Within r²SCAN ΔSCF, an O atom (neighbours Ga at 1.92 Å (which has 5 O), In at 2.15 Å (6 O), In at 2.22 Å (6 O), In at 2.28 Å (6 O)) in amorphous In-Ga oxide (In:Ga = 1:1) (defect-free, quenched sample 1) (remark: not checked against measurements; a learned potential made the glass) is found to have an O 1s XPS binding energy shift vs. the mean over O atoms in the defect-free film of 0.02 eV.
Within PBEsol ΔSCF on r²SCAN+rVV10 geometries, an O atom (bonded to C, and to 2 Mo of the surface) of intact adsorbed EtCOOH on Mo(110), with half a layer of O in threefold hollows (2×1) (coverage 0.89 per nm²) (remark: not checked against measurements) is found to have a core-level O 1s binding-energy shift (relative to O bonded to C in gaseous EtCOOH, after adding the adsorbate-free surface's work function) of -0.03 eV.
Within LAK ΔSCF on r²SCAN geometries, an O atom (neighbours Ga at 1.84 Å (which has 4 O), Ga at 1.88 Å (4 O), In at 2.25 Å (4 O)) in amorphous InGaZnO₄ with a low mass density of 4.75 g cm⁻³ (defect-free, melt-quenched sample 3) (remark: not checked against measurements; a learned potential made the glass) is found to have an O 1s XPS binding energy shift vs. the mean over O atoms in the defect-free film of 0.66 eV.
Within HSE06 ΔSCF on r²SCAN geometries, an O atom (of a hydroxyl; neighbours Ga at 1.87 Å (which has 4 O), In at 2.15 Å (4 O); H at 1.007 Å; 1.01 Å from the defect) at an O vacancy holding two H (charge +2; as one H on metal and a hydroxyl; the missing O was bonded to 1 In, 1 Ga and 2 Zn; nearest metals In at 1.8 Å, Zn at 2.0 Å, Zn at 2.2 Å, Ga at 2.4 Å and Zn at 3.6 Å) in amorphous 2:1:1 indium-gallium-zinc oxide (remark: a learned potential made the glass; without the cell's charged background, about 0.2 eV higher per unit of positive charge) is found to have an O 1s XPS binding energy shift vs. the mean over O atoms in the defect-free film of 2.09 eV.
An O atom (in Cl2HMoO2; bonded to H and Mo; donating an H bond to O) of the adsorbed product of the step O-MoOCl3* + H2O → O-MoOCl2(OH)* + HCl (earlier: MoOCl4 binds at O-H and loses Cl as HCl) on α-cristobalite SiO₂ (101) with silanol number αOH = 4.9 nm⁻² (single silanols) (coverage = 0.61/nm2) was studied in PBEsol ΔSCF on r²SCAN+rVV10 geometries (remark: not checked against measurements; the product may have lower forms), where its ΔEB(O 1s) relative to Mo-bonded O in MoOCl₄ gas equals -1.64 eV.
Within LAK ΔSCF on r²SCAN geometries, an O atom (of a hydroxyl; neighbours Zn at 2.08 Å (which has 4 O), Zn at 2.13 Å (5 O), Zn at 2.16 Å (5 O); H at 0.978 Å; 0.98 Å from the defect) at interstitial H (charge -1; as a hydroxyl; nearest metals Zn at 2.3 Å, Zn at 2.4 Å, Zn at 2.8 Å, Zn at 2.8 Å and In at 2.8 Å) in amorphous 5:1:6 indium-gallium-zinc oxide (remark: a learned potential made the glass; it may ionize in a larger cell; metals trap two of the electrons, and in HSE06 such forms are almost never as stable as charge +1; includes a lasting rearrangement of the glass; without the cell's charged background, about 0.2 eV higher per unit of positive charge) is found to have an O 1s XPS binding energy shift vs. the mean over O atoms in the defect-free film of 0.92 eV.
Within HSE06 ΔSCF, an O atom (bonded to 1 H at 0.97 Å, 1 Zn at 1.99 Å and 2 Hf at 2.23 to 2.75 Å; bonded to the added H; 0.1 Å into the amorphous InGaZn4O7 from the interface) at an O vacancy with added 2 H (charge +2; 0.1 Å into the amorphous InGaZn4O7 from the interface) in a stack of a-HfO₂-coated a-InGaZn₄O₇ (remark: atoms' shifts narrowly missed their lab check; one small model of the interface; includes a wider rearrangement of the stack) is found to have an O 1s core-level shift relative to the same atom in the defect-free structure of 2.30 eV.
Within HSE06 ΔSCF on r²SCAN+rVV10 geometries, an O atom (in OH; bonded to H, and to Si of the surface) of reacted H2O2 (split into O (on Si), OH (on Si) and H2O (with OH from the slab, with no bond to the surface)) on Si₀.₅Ge₀.₅(100) passivated with OH on the Si end and H on the Ge end of every dimer, switching sides from one dimer to the next in the row (coverage = 0.82/nm2) (remark: not checked against measurements; one random arrangement of the alloy; other products may be lower) is found to have a shift in oxygen 1s binding energy from that of oxygen bonded to hydrogen and oxygen in H₂O₂ vapor of -4.31 eV.
Within r²SCAN ΔSCF on r²SCAN+rVV10 geometries, an O atom (in a molecule with no bond to the surface; bonded to C; accepting an H bond from O) of intact adsorbed CF3COOH on amorphous Al₂O₃ surface with OH at an areal density of 7.2 nm⁻² (coverage = 0.90/nm2) (remark: not checked against measurements; one small patch, and a learned potential made the glass; the surface is metastable, as it has a lower form; at best metastable, as a reacted form is lower) is found to have a ΔEB(O 1s) relative to C-bonded O in CF₃COOH gas of -1.70 eV, an initial-state term of ΔEB(O 1s) relative to O attached to C in CF₃COOH gas of -0.32 eV and a screening term in ΔEB(O 1s) relative to C-bound O in CF₃COOH(g) of -1.38 eV.
An O atom (bonded to 1 N at 1.49 Å, 1 Ga at 1.91 Å and 1 Zn at 2.19 Å; bonded to the added N; 6.0 Å into the amorphous InGa3Zn2O8 from the interface) at an O vacancy with added N (charge +1; 6.7 Å into the amorphous InGa3Zn2O8 from the interface) in a stack of a-HfO₂-coated a-InGa₃Zn₂O₈ was studied in PBEsol ΔSCF on HSE06 geometries (remark: atoms' shifts narrowly missed their lab check; one small model of the interface; includes a wider rearrangement of the stack), where its O 1s core-level shift relative to the same atom in the defect-free structure equals 1.98 eV, its contribution of initial-state effects to the oxygen 1s XPS shift compared with the same atom without the defect equals 2.11 eV and its screening part of the defect-induced O 1s core-level shift (same atom, with vs. without the defect) equals -0.13 eV.
Within LAK ΔSCF on r²SCAN geometries, an O atom (neighbours Ga at 1.85 Å (which has 4 O), Ga at 1.87 Å (4 O), Ga at 1.91 Å (4 O); 2.35 Å from the defect) at an O vacancy (charge +2; the missing O was bonded to 4 Ga; nearest metals Ga at 2.1 Å, Ga at 2.1 Å, Ga at 2.1 Å, Ga at 2.2 Å and Ga at 3.3 Å) in amorphous In-Ga oxide (In:Ga = 1:2) (remark: not checked against measurements; a learned potential made the glass; without the cell's charged background, about 0.2 eV higher per unit of positive charge) is found to have an O 1s XPS binding energy shift vs. the mean over O atoms in the defect-free film of 1.14 eV.
Substitutional Au on the Ga site in monoclinic gallium oxide (charge 0, on the Ga site with 6 O at 1.94 to 2.07 Å, atom: O with 2 Ga at 1.86 to 1.98 Å and 1 Au at 2.02 Å, 2.0 Å from the defect) was studied in r²SCAN ΔSCF (remark: such values missed their lab check), where its O 1s binding energy shift with respect to the corresponding site in the pristine bulk equals 0.24 eV, its O 1s core-level shift with respect to the site-averaged pristine bulk value equals 0.02 eV, its O 1s BE shift due to initial-state effects, relative to the same lattice site in the pristine bulk equals 0.82 eV and its final-state contribution to the O 1s core-level shift relative to the same site in the perfect crystal equals -0.58 eV.
An O atom (bonded to 4 Hf at 2.17 to 2.28 Å; 1.7 Å into the amorphous HfO2 from the interface) in a stack of HfO₂/InP(001) stack (In-terminated substrate) was studied in HSE06 ΔSCF (remark: atoms' shifts narrowly missed their lab check; one small model of the interface), where its O 1s chemical shift from the average binding energy in the bulk-like region of the amorphous HfO₂ equals -0.04 eV.
Within HSE06 ΔSCF on r²SCAN geometries, the vacancy–Zr complex (V_In–Zr_In) in bixbyite indium oxide (charge -2, on the In site with 6 O at 2.18 Å and the In site with 6 O at 2.13 to 2.23 Å, atom: O with 1 Zr at 2.06 Å and 2 In at 2.07 to 2.11 Å, 2.1 Å from the defect) (remark: such values missed their lab check) is found to have an O 1s binding energy shift with respect to the pristine bulk of -1.05 eV.
An O atom (neighbours Zn at 1.94 Å (which has 4 O), Zn at 1.98 Å (4 O), Zn at 1.99 Å (5 O), Zn at 2.15 Å (4 O); 3.55 Å from the defect) at an O vacancy (charge 0; the missing O was bonded to 4 Zn; nearest metals Zn at 1.5 Å, Zn at 1.9 Å, Zn at 2.2 Å, Zn at 2.3 Å and Zn at 3.3 Å) in amorphous In-Zn oxide (In:Zn = 1:3) was studied in r²SCAN ΔSCF (remark: not checked against measurements; a learned potential made the glass; includes a lasting rearrangement of the glass), where its O 1s XPS binding energy shift vs. the mean over O atoms in the defect-free film equals -0.19 eV.
An O atom (neighbours Zn at 1.94 Å (which has 3 O), In at 2.13 Å (4 O), In at 2.16 Å (5 O), In at 2.37 Å (5 O); 2.38 Å from the defect) at an O vacancy holding one H (charge +1; as H on metal; the missing O was bonded to 3 In and 1 Zn; nearest metals Zn at 1.8 Å, In at 2.2 Å, In at 2.4 Å, In at 2.6 Å and In at 3.2 Å) in amorphous 2:1:2 indium-gallium-zinc oxide was studied in LAK ΔSCF on r²SCAN geometries (remark: not checked against measurements; a learned potential made the glass; without the cell's charged background, about 0.2 eV higher per unit of positive charge), where its O 1s XPS binding energy shift vs. the mean over O atoms in the defect-free film equals 0.10 eV.